ωB97X-D3(BJ) gives the gas-phase abstraction Ru(EtCp)2 + F → Ru(cyclo[C(CHCH3)CHCHCHCH])(EtCp) + HF a partial atomic charge (Hirshfeld) on Ru in product 1 of 0.30 e, a d(F–H) of the new bond in the second product of 0.93 Å, a Mayer bond order of the new F-H bond in the second product of 0.97 and a Hirshfeld charge on F in the second product of -0.22 e.